compound & space group & functional & modulus of rigidity [GPa] & E [GPa] \\
\hline
Sc-Fe compound Sc2Fe & I4/mmm, No. 139 & DFT (r2SCAN) & 44 & 109 \\
Ba4AsBr5 & Immm & DFT (r2SCAN) & 12 & 29 \\
Ruddlesden-Popper Sr2TiO4 & I4/mmm & DFT (r2SCAN) & 82 & 207 \\
Ca2FeH6 & Fm-3m & r²SCAN+rVV10 & 51 & 121 \\
Cd2Ge2As3N & C2, No. 5 & DFT (r2SCAN) & 32.9 & 86 \\
TlBi2F7 & P21/c & DFT (r2SCAN) & 14 & 35 \\
KNb4O5F & P4/mmm & DFT (r2SCAN) & 97 & 241 \\
Sc-Bi compound Sc5Bi3 & Pnma, No. 62 & DFT (r2SCAN) & 36 & 92 \\
barium platinum sulfide (BaPt2S3) & P41212, No. 92 & DFT (r2SCAN) & 13 & 37 \\
Fe-Ga-Al compound FeGaAl & I4mm, No. 107 & DFT (r2SCAN) & 98 & 232 \\
scandium tantalum nitride (Sc4TaN5) & I4/m, No. 87 & DFT (r2SCAN) & 185 & 442 \\
potassium magnesium phosphide (KMgP) & P4/nmm, No. 129 & DFT (r2SCAN) & 22 & 54 \\